| Compound | Space group | Theory | Result |
|---|---|---|---|
| AlAuHf | P-62m | DFT-r2SCAN | average volume per atom 18.2 Å³/atom |
| AsBa3Bi2Na3 | P-62m | r2SCAN with spin–orbit coupling | SOC-induced valence-band spin splitting 0.00 meV; spin-orbit-induced spin splitting in the conduction band 0.00 meV |
| BiCaMg14 | Amm2 | DFT-r2SCAN | Mg–Mg nearest-neighbor distance 3.11 Å; dNN(Ca–Bi) 3.18 Å |
| Ba5N6Si2 | P212121 | DFT-r2SCAN | dE_g/dP 40.5 meV/GPa; theoretical bandgap volume deformation potential αV -2.72 eV; theoretical hydrostatic deformation potential of the lowest direct gap (dE/d ln V) -3.43 eV; B 67.2 GPa |
| EuFrO2 | P63/mmc | DFT-r2SCAN | enthalpy of formation -2.38 eV/atom |
| Ru2MoAl | P4/mmm | DFT-r2SCAN | enthalpy of formation -0.40 eV/atom |
| CrPSe4 | C2/m | r2SCAN+rVV10 | CBM effective mass 0.66 m_0 |
| BaF10Te2 | C2/c | DFT-HSE06 | theoretical energy gap 6.56 eV |
| BaCa2LaCu | P4/mmm | DFT-r2SCAN | Cu 3d electron count per atom (filled states) 9.7; barycentre of the filled part of the Cu 3d band referenced to the Fermi energy -3.46 eV |
| Ga2Zn5 | Ibam | DFT-r2SCAN | average atomic basin volume of zinc from Bader analysis 15.3 Å³; average atomic basin volume of gallium from Bader analysis 17.4 Å³ |
| Al3CuZr2 | P63/mmc | DFT-r2SCAN | mean atomic spin moment of zirconium including its induced spin density 0.70 μ_B |
| triiron aluminide | Immm | DFT-r2SCAN | reflectivity (450 nm) 49 %; reflectivity (550 nm) 55 %; reflectivity (633 nm) 55 %; reflectivity (650 nm) 55 % |